DFT results

V6PtGa [Pm-3] by DFT (r2SCAN) -> V 3d contribution to N(E_F) in states per eV per V atom 1.01, Pt 5d contribution to N(E_F) in states per eV per Pt atom 0.26, Ga 4s contribution to N(E_F) in states per eV per Ga atom 0.026, Ga 4p contribution to N(E_F) in states per eV per Ga atom 0.19
C14H12O8S [P-1] by r2SCAN+rVV10 -> E above hull 282 meV per atom, cohesive energy (E_coh) 5.01 eV atom⁻¹, calculated density 1.78 g cm⁻³
ZnMn3O10 [P-1] by r2SCAN+U+rVV10 -> B_0 44 GPa
Ba5Rh2Au [I4/mcm] by DFT (r2SCAN) -> volume-normalised absorption cross-section of a small spherical particle in water over 400–700 nm 22 μm²/μm³, volume-normalised absorption cross-section of a small spherical particle in water over 700–1350 nm 6.5 μm²/μm³
La12Ni6Sb [Im-3] by DFT (r2SCAN) -> ω_p 1.91 eV, rms band velocity at the Fermi level 1.79 ×10⁵ m/s, ρλ 27.2 ×10⁻¹⁶ Ω m²
Cs2MnF6 [Fm-3m] by r2SCAN+U -> Mn atomic magnetic moment μ(Mn) 2.50 μB
PdAuAl [Cmcm] by DFT (r2SCAN) -> wavelength of the dip in R(λ) 460 nm, reflectivity at the dip 37 %
La3NiGa3 [C2/m] by DFT (r2SCAN) -> main component V_zz of the EFG tensor at Ni 2.63 ×10²¹ V/m², EFG asymmetry parameter η at the Ni site 0.78, size of the Ni NMR quadrupolar coupling C_Q 10.3 MHz, highest nuclear quadrupole resonance frequency of nickel 5.66 MHz
K2PbGeBr6 [R3] by r2SCAN+rVV10 -> effective mass of electrons 0.59 m_0
ZrNi2Sn2 [P4/nmm] by DFT (r2SCAN) -> density of states at the Fermi level 0.41 per eV per atom
Fe5Zn3 [Pmm2] by DFT (r2SCAN) -> average partial charge on iron by Bader partitioning 0.05 e, average partial charge on zinc by Bader partitioning -0.09 e
Cs2PdAs2 [Cmcm] by r2SCAN+rVV10 -> density-of-states mass of conduction electrons 2.0 m_0, effective DOS N_c (T = 300 K) 7.3e+19 cm⁻³, splitting between the lowest and second-lowest conduction bands 0.22 eV, hole effective mass 1.4 m_0, hole density-of-states effective mass 2.8 m_0, effective density of states at the valence band edge at 300 K 1.2e+20 cm⁻³